Sr5Bi3F (I4/mcm) by r²SCAN+rVV10 -> elastic constant (C11) 63.4 GPa, elastic constant (C12) 17.3 GPa, elastic constant (C13) 23.2 GPa, elastic constant (C33) 55.3 GPa, elastic constant (C44) 24.0 GPa, elastic constant (C66) 30.6 GPa
CaAuZn3 (Cmcm) by DFT-r2SCAN -> volume 19 Å³ per atom
monoclinic InNaRbI3 (P2_1/m) by r²SCAN+rVV10 -> energy above hull 65 meV/atom, cohesive energy 2.66 eV/atom, density 4.00 g/cm³, formation energy with spin-orbit coupling -1.156 eV/atom
Ir3InGa2 (P4/mmm) by DFT-r2SCAN -> elastic constant (C11) 371 GPa, elastic constant (C12) 125 GPa, elastic constant (C13) 180 GPa, elastic constant (C33) 305 GPa, elastic constant (C44) 74.6 GPa, elastic constant (C66) 78.1 GPa
monoclinic Ga8InZn2 (Cm) by DFT-r2SCAN -> mean Bader basin volume (Zn) 16.1 Å³, mean Bader basin volume (In) 24.2 Å³, mean Bader basin volume (Ga) 19.0 Å³
Mn5CrO8 (C2/m) by r²SCAN+U -> hole mass (along b) 2.9 m_e, hole mass (at 11° from [10−1]) 8.8 m_e, hole mass (at 26° from [101]) 20 m_e
NiPdZn4 (C2/m) by DFT-r2SCAN -> energy of formation -0.3 eV per atom
trigonal K3YB2O6 (P-3m1) by DFT-r2SCAN -> mean electron mass 0.59 electron masses
La3Ag2Ga7 (R-3m) by DFT-r2SCAN -> volume 21 Å³ per atom
Ba2Mg3AlGe4 (P-4m2) by DFT-r2SCAN -> volume 24 Å³ per atom
tetragonal Au2Y3 (P4/mbm) by DFT-r2SCAN -> colour CIELAB (L*) 83, colour CIELAB (a*) -2, colour CIELAB (b*) 8, colour CIELAB (C*) 8
orthorhombic C5H7BrO2 (P2_12_12_1) by DFT-r2SCAN -> r2SCAN gap without the coupling 4.01 eV
Ta3Al5 (Cmmm) by DFT-r2SCAN -> interband ε2 (0.5 eV) 95, interband ε2 (0.75 eV) 56, interband ε2 (1 eV) 46, interband ε2 (1.25 eV) 32, interband ε2 (1.5 eV) 23, interband ε2 (2 eV) 19
monoclinic TlGeAsO4 (P2_1/m) by r²SCAN+rVV10 shifted to the HSE06 gap -> onset of direct absorption at 1 per μm 4.20 eV, calculated onset above band gap 0.04 eV, onset of direct absorption at 10 per μm 4.72 eV, direct absorption at 589 nm 0.00 per μm, efficiency of an ideal solar cell 0.5 μm thick by direct absorption 0.0 %
monoclinic LaRb3Sb2Te6 (C2/m) by r²SCAN+rVV10 -> field gradient Vzz (La) 4.03 ×10²¹ V/m², field gradient's asymmetry (La) 0.10, quadrupole coupling size (La) 20.1 MHz, highest NQR line (La) 4.30 MHz, field gradient Vzz (Sb) -1.83 ×10²¹ V/m², field gradient's asymmetry (Sb) 0.04
Ti5RuZn4 (P4/mmm) by DFT-r2SCAN -> plasma frequency 1.61 eV, rms Fermi velocity 2.22 ×10⁵ m/s, resistivity times mean free path 46.3 ×10⁻¹⁶ Ω m², lowest plasma frequency 1.51 eV, highest plasma frequency 1.66 eV, resistivity times mean free path along best axis 43.8 ×10⁻¹⁶ Ω m²